{"formula": "Y3Ir2Si3", "sg": "Cmcm", "xc": "r²SCAN", "optical absorption per unit volume of a small spherical particle in water between 400 and 700 nm [μm²/μm³]": 13, "optical absorption per unit volume of a small spherical particle in water between 700 and 1350 nm [μm²/μm³]": 5.2}
{"formula": "Pd4Si", "sg": "Cmmm", "xc": "r²SCAN", "optical absorption per unit volume of a small spherical particle in water between 400 and 700 nm [μm²/μm³]": 18, "optical absorption per unit volume of a small spherical particle in water between 700 and 1350 nm [μm²/μm³]": 6.2}
{"formula": "YMg2S3", "sg": "P-3m1", "xc": "r²SCAN", "optical absorption per unit volume of a small spherical particle in water between 400 and 700 nm [μm²/μm³]": 5.3, "optical absorption per unit volume of a small spherical particle in water between 700 and 1350 nm [μm²/μm³]": 21}
{"formula": "Ba2LaCu6", "sg": "P6/mmm", "xc": "r²SCAN", "optical absorption per unit volume of a small spherical particle in water between 400 and 700 nm [μm²/μm³]": 23, "optical absorption per unit volume of a small spherical particle in water between 700 and 1350 nm [μm²/μm³]": 6.6}
{"formula": "MgPd3Au2", "sg": "Cmmm", "xc": "r²SCAN", "optical absorption per unit volume of a small spherical particle in water between 400 and 700 nm [μm²/μm³]": 19, "optical absorption per unit volume of a small spherical particle in water between 700 and 1350 nm [μm²/μm³]": 5.5}
{"formula": "Ta3CrAl2C2", "sg": "P3m1", "xc": "r²SCAN", "optical absorption per unit volume of a small spherical particle in water between 400 and 700 nm [μm²/μm³]": 13, "optical absorption per unit volume of a small spherical particle in water between 700 and 1350 nm [μm²/μm³]": 5.0}
{"formula": "CaBe2Ge2-type PrNi2As2", "xc": "r²SCAN", "optical absorption per unit volume of a small spherical particle in water between 400 and 700 nm [μm²/μm³]": 17, "optical absorption per unit volume of a small spherical particle in water between 700 and 1350 nm [μm²/μm³]": 7.0}
{"formula": "Hf2InC", "sg": "R3m", "xc": "r²SCAN", "optical absorption per unit volume of a small spherical particle in water between 400 and 700 nm [μm²/μm³]": 14, "optical absorption per unit volume of a small spherical particle in water between 700 and 1350 nm [μm²/μm³]": 6.5}
{"formula": "Sc2PtZn2", "sg": "Cmmm", "xc": "r²SCAN", "optical absorption per unit volume of a small spherical particle in water between 400 and 700 nm [μm²/μm³]": 24, "optical absorption per unit volume of a small spherical particle in water between 700 and 1350 nm [μm²/μm³]": 5.3}
{"formula": "Sc2Ag2Ga3", "sg": "Cmcm", "xc": "r²SCAN", "optical absorption per unit volume of a small spherical particle in water between 400 and 700 nm [μm²/μm³]": 19, "optical absorption per unit volume of a small spherical particle in water between 700 and 1350 nm [μm²/μm³]": 5.9}
{"formula": "Y2N", "sg": "R-3m", "xc": "r²SCAN+rVV10", "optical absorption per unit volume of a small spherical particle in water between 400 and 700 nm [μm²/μm³]": 26, "optical absorption per unit volume of a small spherical particle in water between 700 and 1350 nm [μm²/μm³]": 8.6}
{"formula": "Sr3MgPd8", "sg": "R3m", "xc": "r²SCAN", "optical absorption per unit volume of a small spherical particle in water between 400 and 700 nm [μm²/μm³]": 22, "optical absorption per unit volume of a small spherical particle in water between 700 and 1350 nm [μm²/μm³]": 5.1}
{"formula": "Sr3Ga2Sn4", "sg": "C2/m", "xc": "r²SCAN", "optical absorption per unit volume of a small spherical particle in water between 400 and 700 nm [μm²/μm³]": 11, "optical absorption per unit volume of a small spherical particle in water between 700 and 1350 nm [μm²/μm³]": 3.7}
{"formula": "Co2ZnC", "sg": "R3m", "xc": "r²SCAN", "optical absorption per unit volume of a small spherical particle in water between 400 and 700 nm [μm²/μm³]": 15, "optical absorption per unit volume of a small spherical particle in water between 700 and 1350 nm [μm²/μm³]": 5.2}
{"formula": "Ti2MoSn", "sg": "Cmcm", "xc": "r²SCAN", "optical absorption per unit volume of a small spherical particle in water between 400 and 700 nm [μm²/μm³]": 9.9, "optical absorption per unit volume of a small spherical particle in water between 700 and 1350 nm [μm²/μm³]": 3.6}
{"formula": "Sc4IrCu2Ga", "sg": "R-3m", "xc": "r²SCAN", "optical absorption per unit volume of a small spherical particle in water between 400 and 700 nm [μm²/μm³]": 18, "optical absorption per unit volume of a small spherical particle in water between 700 and 1350 nm [μm²/μm³]": 8.3}